- PtSeS (P3m1), (11-20) surface: r²SCAN+rVV10 specific surface energy 1.38 J m⁻²
- ZrOsSb (F-43m), (331) surface: r2SCAN meta-GGA specific surface energy 1.50 J m⁻²
- CsBe2SbF8 (P-3), (11-22) surface: r²SCAN+rVV10 specific surface energy 0.18 J m⁻²
- SnSb$_2$Te$_4$ (R3m, No. 160), (0001)-oriented surface: r²SCAN+rVV10 specific surface energy 0.17 J m⁻²
- AuTlS (C2/m, No. 12), (11-1)-oriented surface: r2SCAN meta-GGA specific surface energy 0.20 J m⁻²
- Cs2Rb3KTa2O8 (P1), (01-1) surface: r2SCAN meta-GGA (remark: perhaps lowered by a distortion) specific surface energy 0.30 J m⁻²
- PbAs2Te4 (C2/m), (20-1) surface: r²SCAN+rVV10 specific surface energy 0.30 J m⁻²
- half-Heusler BiNiLu, (310)-oriented surface, spin-restricted: r2SCAN meta-GGA (remark: may be polar) specific surface energy 1.37 J m⁻²
- CaFe2O4-type Co$_2$CaO$_4$, (302)-oriented surface, spin-restricted: r²SCAN+rVV10 specific surface energy 2.36 J m⁻²
- Ti$_3$PdO$_7$ (P2$_1$/m, No. 11), (110)-oriented surface: r2SCAN meta-GGA specific surface energy 0.55 J m⁻²
- Zn$_2$CdI$_6$ (Pc, No. 7), (120)-oriented surface: r²SCAN+rVV10 specific surface energy 0.19 J m⁻²
- Cd$_2$HgMg$_3$Sb$_{12}$ (C2, No. 5), (71-1)-oriented surface: r²SCAN+rVV10 specific surface energy 0.52 J m⁻²
- Nb$_4$HfSc (P-3m1, No. 164), (10-12)-oriented surface: DFT (PBEsol) specific surface energy 2.05 J m⁻²
- AlV$_3$Zr$_2$ (P6$_3$/mmc, No. 194), (10-12)-oriented surface: r2SCAN meta-GGA specific surface energy 2.01 J m⁻²
- MgTmS$_2$ (Fd-3m, No. 227), (311)-oriented surface: r2SCAN meta-GGA specific surface energy 0.65 J m⁻²
- PbTlF$_3$ (Pnma, No. 62), (001)-oriented surface: r²SCAN+rVV10 specific surface energy 0.06 J m⁻²